an As vacancy near the interface of Al2O3 on As-terminated In0.5Ga0.5As(001) (3.8 Å into the In0.5Ga0.5As from interface 1, the upper As-terminated (001) face of In0.5Ga0.5As against Al2O3, at a site bonded to 2 Ga + 2 In) was studied in HISS (remark: one site in one model; a metastable level in HSE06; the same calculation in HSE06 missed its lab check), where its transition level above valence band of In0.5Ga0.5As (+3/+2) equals 0.24 eV.

Within TASK, P_In near the interface of pseudomorphic In0.5Ga0.5As on InP(001) (depth 3.8 Å in InP from interface 1, 4 P nearest neighbours) (remark: one site in one model; the same calculation in HSE06 missed its lab check) is found to have a transition level above valence band of In0.5Ga0.5As (+2/+1) of 0.37 eV and a transition level above valence band of In0.5Ga0.5As (+1/0) of 0.49 eV.

an As vacancy near the interface of pseudomorphic In0.5Al0.5As on In0.5Ga0.5As(001) (8.1 Å into the In0.5Al0.5As from interface 2, at a site bonded to 2 Al + 2 In) was studied in r2SCAN (remark: one site in one model; one charge is only metastable; includes a wider rearrangement of the stack; the same calculation in HSE06 missed its lab check), where its transition level above valence band of In0.5Ga0.5As (-1/-2) equals 1.03 eV.